First-principles data

crystal	functional	remark	Te-Br distance (centre to ligand) [Å]	intrinsic atomic orbital charge on the central Te [e]	Bader charge on the central Te [e]
gaseous TeBr	PBE0-D3(BJ)	spin-orbit coupling is treated only roughly	2.456	0.18	0.32